DFT results

v2-sregTM run on Sc3Ru2Ni [P4/mmm, tetragonal], neutral Sc on the Ru site (Sc_Ru), 24-atom simulation cell (remark: doubtful) finished: density of states within about 0.4 eV of the Fermi energy = 0.501 states/eV per atom
v2-sregTM run on Y2Sb [I4/mmm, tetragonal], Bi on the Sb site (Bi_Sb), 1/10 substitution finished: density of states within about 0.4 eV of the Fermi energy = 1.069 states/eV per atom
DFT-r2SCAN run on HfTaSe3Te [P3m1, trigonal] finished: density of states within about 0.4 eV of the Fermi energy = 0.354 states/eV per atom
r²SCAN+rVV10 run on Zn2Al3 [P-3m1, trigonal], neutral Zn on the Al site (Zn_Al) (next to 6 Al and 6 Zn), 35-atom simulation cell finished: density of states within about 0.4 eV of the Fermi energy = 0.344 states/eV per atom
PBEsol+SOC run on ZrFeNiSi2 [I-4m2, tetragonal], neutral Fe monovacancy (V_Fe), 25-atom simulation cell finished: density of states within about 0.4 eV of the Fermi energy = 0.595 states/eV per atom
HISS run on TiCu7Al5 [C2, monoclinic] finished: density of states within about 0.4 eV of the Fermi energy = 0.234 states/eV per atom
DFT-HSE06 run on Sr2PdCuAs2 [P-6m2, hexagonal] (remark: doubtful) finished: density of states within about 0.4 eV of the Fermi energy = 0.199 states/eV per atom
DFT-HSE06 run on β-ZrSi [Cmcm], Cd substituting for Zr, 12.5% Cd finished: density of states within about 0.4 eV of the Fermi energy = 0.314 states/eV per atom